Computed values

| Formula | Space group | System | Theory | Mean density of states in a window of roughly ±0.2 eV centred on E_F [states/eV per atom] |
|---|---|---|---|---|
| Au2GeSb | R-3m | (11-20)-oriented surface, 7.9 Å thick | SCAN+rVV10 | 0.501 |